Calculated properties

Task: estimate the harmonic transition-state theory on rev-vdW-DF2 result for the reaction Ir(EtCp)(cod)* → Ir(cod)* + (EtCp)* on Ir(211) precovered with 7.7 NH per nm² (1.82 nm² cell, cod: 1,5-cyclooctadiene) (remark: this method missed its lab check on clean surfaces' barriers; the saddle has no imaginary mode on a rigid slab; any barrier to entering the layer is left out; DFT didn't follow the whole path; may be too fast, as any rise to the separated fragments isn't counted).
Answer: decadic logarithm of the reactive sticking coefficient at 300 °C in the absence of blocking by the layer -6.1